First-principles data

ωB97M-V//ωB97X-D3(BJ) run on gas-phase dissociative ionization e⁻ + RhCp(CO)(CNMe) → RhCp(CNMe)⁺ + CO + 2 e⁻, CNMe: methyl isocyanide (remark: not checked against measurements; far from the other functionals) finished: thermochemical threshold at 0 K = 8.01 eV
CCSD(T)//ωB97X-D3(BJ) run on gas-phase dissociative electron attachment e⁻ + ReO2Me → Re(O)Me + O⁻ (remark: not checked against measurements; some of this molecule's thresholds have a large triples correction) finished: thermochemical threshold at 0 K = 5.50 eV
B2GP-PLYP-D3(BJ)//ωB97X-D3(BJ) run on gas-phase ion-pair formation e⁻ + BMeBr2 → BBr2⁺ + CH3⁻ + e⁻ (remark: not checked against measurements) finished: thermochemical threshold at 0 K = 11.50 eV
ωB97M-V//ωB97X-D3(BJ) run on dissociative attachment of a free electron to an isolated AlI molecule to form Al⁻ and I (remark: not checked against measurements) finished: thermochemical threshold at 0 K = 3.37 eV
B2GP-PLYP-D3(BJ)//ωB97X-D3(BJ) run on electron-attachment-induced fragmentation of vapor-phase TaF3(OH) into TaF2(OH)⁻ and neutral F (remark: not checked against measurements) finished: thermochemical threshold at 0 K = 5.23 eV
PBE0-D3(BJ)//ωB97X-D3(BJ) run on dissociative electron attachment to gas-phase InH2I yielding I⁻ and InH2 (remark: not checked against measurements) finished: thermochemical threshold at 0 K = 0.09 eV
B2GP-PLYP-D3(BJ)//ωB97X-D3(BJ) run on dissociative (e,2e) reaction of gas-phase AlBr2 leading to neutral AlBr and the Br⁺ ion (remark: not checked against measurements) finished: thermochemical threshold at 0 K = 14.03 eV
PBE0-D3(BJ)//ωB97X-D3(BJ) run on gas-phase dissociative ionization e⁻ + RhCp(C2H4) → Rh(C2H4)⁺ + Cp + 2 e⁻ (remark: not checked against measurements) finished: thermochemical threshold at 0 K = 10.23 eV
r2SCAN-D4//ωB97X-D3(BJ) run on dissociative (e,2e) reaction of gas-phase GeBr3 leading to neutral GeBr2 and the Br⁺ ion (remark: not checked against measurements) finished: thermochemical threshold at 0 K = 13.52 eV
PBE0-D3(BJ)//ωB97X-D3(BJ) run on the gas-phase dissociative electron attachment e⁻ + SiI(OMe) → Si(OMe)⁻ + I (remark: not checked against measurements) finished: thermochemical threshold at 0 K = 2.62 eV
B2GP-PLYP-D3(BJ)//ωB97X-D3(BJ) run on the gas-phase dissociative electron attachment e⁻ + GeH2(SMe2) → GeH(SMe2)⁻ (as loosely held pieces) + H (remark: not checked against measurements) finished: thermochemical threshold at 0 K = 2.50 eV
PBE0-D3(BJ)//ωB97X-D3(BJ) run on dissociative (e,2e) reaction of gas-phase GeH2Cl leading to neutral GeH2 and the Cl⁺ ion (remark: not checked against measurements) finished: thermochemical threshold at 0 K = 16.12 eV
ωB97M-V//ωB97X-D3(BJ) run on gas-phase electron-impact dissociative ionization Ir(NH2) + e⁻ → NH2⁺ + Ir + 2e⁻ (remark: not checked against measurements) finished: thermochemical threshold at 0 K = 14.22 eV
PBE0-D3(BJ)//ωB97X-D3(BJ) run on gas-phase dissociative electron attachment e⁻ + InH3(PMe3) → InH3⁻ + PMe3 (remark: not checked against measurements) finished: thermochemical threshold at 0 K = 0.36 eV
r2SCAN-D4//ωB97X-D3(BJ) run on the gas-phase dissociative ionization e⁻ + B(O)H → BH + O⁺ + 2 e⁻ (remark: not checked against measurements) finished: thermochemical threshold at 0 K = 23.53 eV
ωB97M-V//ωB97X-D3(BJ) run on gas-phase reaction e + HfCl(NH3) → NH3⁺ + HfCl + 2e (remark: not checked against measurements) finished: thermochemical threshold at 0 K = 11.18 eV